We ran optB88-vdW on SnPt2Te6 (P-3m1) (-2.4% uniaxial strain along [0001]) and found that its density of states within about 0.2 eV of the Fermi level is 0.479 states/eV per atom, its energy relative to the unstrained cell is 1.807 meV/atom and its uniaxial stress, positive in tension is -0.874 GPa.

When CoPtPdRu (No. 47) (constrained to the CoPtPdNi lattice) is calculated with PBEsol, the density of states within about 0.2 eV of the Fermi level is 1.630 states/eV per atom, the mean Fermi velocity is 3.002 10⁵ m/s, the spin polarisation near the Fermi level is -13.45 % and the largest spin moment on one atom is 1.495 μB.

We ran r2SCAN on Pt2Pd2GeSi3 (No. 6) (ε_biax = -1.6% in the (001) plane) and found that its density of states within about 0.2 eV of the Fermi level is 0.271 states/eV per atom.

When VMo4 (Fmmm) (-1.5% uniaxial strain along [100]) is calculated with vdW-DF-cx, the density of states within about 0.2 eV of the Fermi level is 0.564 states/eV per atom.

When ZrHfC2 (R-3m) (on the lattice of ZrTaC2) is calculated with r2SCAN, the density of states within about 0.2 eV of the Fermi level is 0.127 states/eV per atom.

We ran PBEsol on ZrTiC2 (No. 123) and found that its density of states within about 0.2 eV of the Fermi level is 0.160 states/eV per atom and its mean Fermi velocity is 4.974 10⁵ m/s.

We ran LDA on beta-NiZn (Pm-3m) and found that its density of states within about 0.2 eV of the Fermi level is 0.554 states/eV per atom and its mean Fermi velocity is 4.732 10⁵ m/s.

We ran r²SCAN+D3(BJ) on MoReS2Se2 (No. 187) (ε_[1-100] = +0.5%, uniaxial) and found that its density of states within about 0.2 eV of the Fermi level is 0.394 states/eV per atom.